DFT results

r²SCAN on HSE06 geometries run on β-Si3N4 (P63/m), Cr on Si's site, charge -1, spin 3/2, about Cs symmetry finished: total spin-up minus spin-down population of the Cr atoms = 2.65 electrons, total spin-up minus spin-down population of the N atoms = 0.23 electrons, total spin-up minus spin-down population of the Si atoms = 0.12 electrons